When MoNbSi2 (P3m1) is calculated with r2SCAN meta-GGA, the DOS within ~0.2 eV of EF is 0.480 states/eV per atom.

We ran r2SCAN meta-GGA on Se2Si (Ibam) and found that its softest optical mode frequency at q = 0 (negative if unstable) is -31.74 cm-1.

When BaBr2H6Sr3 (Cm) is calculated with GGA-PBEsol, the vL (polycrystal) is 3.928 km s⁻¹, the vt (polycrystal) is 2.256 km s⁻¹ and the Debye temperature ΘD from the average sound velocity is 283.7 K.

When BaCdOSe (P63mc) is calculated with HSE06 hybrid DFT (remark: doubtful: it includes the strain energy of another functional's geometry), the ΔHf is -1.8 eV/atom.